polar orthorhombic Pca2₁ HfO2 with an O vacancy at the 180° domain wall on (010) (with the tetragonal pattern kept and the polar layers in register, at -1% biaxial strain across the polar axis, charge +2, defect at (0.25, 0.25, 0.25) of the non-polar parent's cell, 4-fold O site, one defect per 53 Å² of wall) was studied in r2SCAN+rVV10 (remark: not checked against measurements; uncorrected for its images' field, which can attract the wall), where its unsigned energy difference of the defect between the two domains equals 0.000 eV.
Within PBEsol on r2SCAN+rVV10 geometries, Zr-doped 180° (100) domain wall (Zr on the Hf site) in the polar orthorhombic Pca2_1 phase of Hf0.5Zr0.5O2 (tetragonal pattern continued through the wall, zero offset of the polar layers, cation order of alternating c planes, one defect (q = 0) per 51 Å² of wall, located at (0, 0, 0) in the cell of the nonpolar parent) (remark: not checked against measurements) is found to have an unsigned energy difference of the defect between the two domains of 0.000 eV.
Within r2SCAN+rVV10, Al_Hf–V_O complex at the 180° (010) domain wall in orthorhombic Pca2_1 HfO2 (for a complex in the +1 charge state at (0, 0, 0) and (-0.25, -0.25, -0.25) of the nonpolar parent cell, 3-fold oxygen site, one complex per 53 Å² of Pbca-like wall, tetragonal distortion inverted, polar layers in registry) (remark: not checked against measurements; the defect partly reverses its neighbours; the defect changes its form as the wall passes; uncorrected for its images' field, which can attract the wall) is found to have an unsigned energy difference of the defect between the two domains of 0.240 eV.